HSE06 on r2SCAN geometries gives a Zn atom (neighbours O at 1.89, 1.96, 1.96 and 2.07 Å; nearest metal Ga at 2.99 Å; 5.54 Å from the defect) at an O vacancy holding one H (charge 0; as H on metal; the missing O was bonded to 2 In and 1 Zn; nearest metals Zn at 1.7 Å, In at 2.3 Å, In at 2.4 Å, Ga at 3.2 Å and Ga at 3.7 Å) in low-density a-InGaZnO4 (ρ = 4.75 g/cm³) (remark: not checked against measurements; a learned potential made the glass; the isotropic part lacks core polarization; this form is never the stable one in HSE06) an isotropic ⁶⁷Zn hyperfine coupling of 9.9 MHz, a principal ⁶⁷Zn hyperfine value (smallest in size) of 9.0 MHz, a principal ⁶⁷Zn hyperfine value (middle in size) of 9.3 MHz and a principal ⁶⁷Zn hyperfine value (largest in size) of 11.4 MHz.
HSE06 on r2SCAN geometries predicts that a Zn atom (neighbours O at 1.96, 1.99, 2.00 and 2.02 Å; nearest metal Ga at 2.94 Å; 4.1 Å from the defect) at interstitial H (charge 0; as H on metal; nearest metals Zn at 1.7 Å, Zn at 1.7 Å, Zn at 2.4 Å, Ga at 3.0 Å and Ga at 3.3 Å) in amorphous GaZnO_x (Ga/Zn = 1/5) (remark: a learned potential made the glass; the isotropic part lacks core polarization; this form is never the stable one in HSE06) has an isotropic ⁶⁷Zn hyperfine coupling of -7.2 MHz, a principal ⁶⁷Zn hyperfine value (smallest in size) of -5.9 MHz, a principal ⁶⁷Zn hyperfine value (middle in size) of -7.3 MHz and a principal ⁶⁷Zn hyperfine value (largest in size) of -8.4 MHz.
r²SCAN predicts that a Zn atom (neighbours O at 1.96, 1.97, 1.98 and 1.99 Å; nearest metal Ga at 3.14 Å; 5.21 Å from the defect) at interstitial H (charge 0; as a hydroxyl; nearest metals Ga at 2.4 Å, Zn at 2.5 Å, Ga at 2.6 Å, Zn at 2.7 Å and Zn at 2.8 Å) in amorphous Ga-Zn oxide (Ga:Zn = 1:2) (remark: not checked against measurements; a learned potential made the glass; the isotropic part lacks core polarization; this form is never the stable one in HSE06) has an isotropic ⁶⁷Zn hyperfine coupling of 17.9 MHz, a principal ⁶⁷Zn hyperfine value (smallest in size) of 16.6 MHz, a principal ⁶⁷Zn hyperfine value (middle in size) of 17.3 MHz and a principal ⁶⁷Zn hyperfine value (largest in size) of 19.9 MHz.
LAK on r2SCAN geometries predicts that a Zn atom (neighbours O at 1.96, 1.98, 2.03 and 2.03 Å; nearest metal Zn at 3.08 Å; 2.02 Å from the defect) at an O vacancy (charge +1; the missing O was bonded to 2 Ga and 1 Zn; nearest metals Ga at 1.5 Å, Ga at 1.8 Å, Zn at 2.0 Å, In at 3.2 Å and Zn at 3.2 Å) in a-In–Ga–Zn–O with cation ratio In:Ga:Zn = 1:1:2 (remark: not checked against measurements; a learned potential made the glass; the structure isn't a minimum in HSE06; the isotropic part lacks core polarization; this form is never the stable one in HSE06) has an isotropic ⁶⁷Zn hyperfine coupling of -17.2 MHz, a principal ⁶⁷Zn hyperfine value (smallest in size) of -13.9 MHz, a principal ⁶⁷Zn hyperfine value (middle in size) of -18.2 MHz and a principal ⁶⁷Zn hyperfine value (largest in size) of -19.4 MHz.
r²SCAN gives a Zn atom (neighbours O at 1.93, 1.95, 2.01 and 2.07 Å; nearest metal Zn at 3.09 Å; 4.46 Å from the defect) at an O vacancy (charge +1; the missing O was bonded to 1 In, 1 Ga and 2 Zn; nearest metals Ga at 1.8 Å, In at 2.0 Å, Zn at 2.1 Å, Zn at 2.1 Å and Zn at 3.5 Å) in a-In–Ga–Zn–O with cation ratio In:Ga:Zn = 1:3:6 (remark: not checked against measurements; a learned potential made the glass; the isotropic part lacks core polarization; this form is never the stable one in HSE06) an isotropic ⁶⁷Zn hyperfine coupling of 14.7 MHz, a principal ⁶⁷Zn hyperfine value (smallest in size) of 13.6 MHz, a principal ⁶⁷Zn hyperfine value (middle in size) of 13.8 MHz and a principal ⁶⁷Zn hyperfine value (largest in size) of 16.8 MHz.
r²SCAN predicts that a Zn atom (neighbours O at 1.95, 1.99 and 2.05 Å; nearest metal Ga at 2.67 Å; 1.63 Å from the defect) with the most spin in its sphere at an O vacancy (charge +1; the missing O was bonded to 1 Ga and 2 Zn; nearest metals Ga at 1.6 Å, Zn at 1.6 Å, Zn at 2.5 Å, Ga at 3.3 Å and Ga at 3.3 Å) in amorphous GaZnO_x (Ga/Zn = 1/1) (remark: not checked against measurements; a learned potential made the glass; the isotropic part lacks core polarization; this form is never the stable one in HSE06) has an isotropic ⁶⁷Zn hyperfine coupling of 379 MHz, a principal ⁶⁷Zn hyperfine value (smallest in size) of 367 MHz, a principal ⁶⁷Zn hyperfine value (middle in size) of 369 MHz and a principal ⁶⁷Zn hyperfine value (largest in size) of 402 MHz.